Compound, Space group, Method, Remark, Hole mass (harmonic mean over directions) [m_e]
CdGa2HfO6, "P-3m1, no. 164", DFT (LDA), doubtful, 1.572